Crystal	Space group	Case	Theory	Result
AgSiF5	C2/c, No. 15	(11-1) face, outermost layer Ag, subsurface F	r²SCAN	outward relaxation of surface Ag atoms relative to the slab center -0.31 Å
InBa3P3	Pnma, No. 62	(100) face, outermost layer P, subsurface Ba	r²SCAN+rVV10	outward relaxation of surface P atoms relative to the slab center -0.07 Å
Ta2MnSe4	C2/m, No. 12	(20-1) face, outermost layer Se, subsurface Se and Ta	r²SCAN	outward relaxation of surface Se atoms relative to the slab center 0.05 Å
epsilon-Cu3Sn	Cmcm	(110) surface, ending in half a plane of Cu over Cu (out of CuSn), CuSn, 2 Cu, Sn (out of CuSn), half a plane of Cu and CuSn	r²SCAN	outward relaxation of surface Cu atoms relative to the slab center -0.34 Å
GaCaGe	P63/mmc, No. 194	(10-10) face, outermost layer 0.5 Ca (out of 2 Ca), subsurface Ga (out of GaGe), Ge (out of GaGe), 1.5 Ca (out of 2 Ca) and GaGe	r²SCAN	outward relaxation of surface Ca atoms relative to the slab center -0.13 Å
ordered W0.5Mo0.5O2	P-1, No. 2	(001) face, outermost layer O, subsurface O and Mo	r²SCAN	outward relaxation of surface O atoms relative to the slab center -0.12 Å
ordered Mg0.5Hg0.5Se	R3m, No. 160	(11-20) face, outermost layer MgHgSe2, subsurface MgHgSe2	r²SCAN+rVV10	outward relaxation of surface Hg atoms relative to the slab center -0.51 Å; outward relaxation of surface Mg atoms relative to the slab center -0.55 Å
AlInBa2O5	P63/mmc, No. 194	(0001) face, outermost layer a half-occupied layer of BaO, subsurface Al	r²SCAN	outward relaxation of surface O atoms relative to the slab center -0.03 Å; outward relaxation of surface Ba atoms relative to the slab center -0.25 Å
BiCsGeS4	P21/c, No. 14	(010) face, outermost layer a half-occupied layer of S, subsurface a half-occupied layer of S, S, Bi, Ge, Cs2S2, Ge, Bi, S and 2 S	r²SCAN+rVV10	outward relaxation of surface S atoms relative to the slab center -0.17 Å
CdAg2GeS4	Pna21, No. 33	(100) face, outermost layer AgCdS2, subsurface GeS	r²SCAN	outward relaxation of surface Cd atoms relative to the slab center -0.66 Å; outward relaxation of surface Ag atoms relative to the slab center -0.64 Å
NaBr·2H2O	P21/c, No. 14	(001) face, outermost layer H, subsurface H, O, H (out of BrHO), H, BrO (out of BrHO) and Na	r²SCAN+rVV10	outward relaxation of surface H atoms relative to the slab center -0.05 Å
PdNF	P-1, No. 2	(100) face, outermost layer F, subsurface Pd	r²SCAN+rVV10	outward relaxation of surface F atoms relative to the slab center -0.43 Å
La3Pd4Ge4	Immm	(100) surface, ending in La3Pd4Ge4 over La3Pd4Ge4	r²SCAN	outward relaxation of surface Ge atoms relative to the slab center 0.03 Å; outward relaxation of surface La atoms relative to the slab center -0.18 Å
L10 GaTi	-	(101) face, outermost layer GaTi, subsurface GaTi	r²SCAN	outward relaxation of surface Ti atoms relative to the slab center -0.07 Å; outward relaxation of surface Ga atoms relative to the slab center 0.10 Å
Y2PdGa	P21/m	(10-1) surface, ending in Y over Y and Ga	r²SCAN	outward relaxation of surface Y atoms relative to the slab center -0.13 Å
SrGeTeO6	P312, No. 149	(11-20) face, outermost layer 2 O, subsurface O	r²SCAN	outward relaxation of surface O atoms relative to the slab center 0.07 Å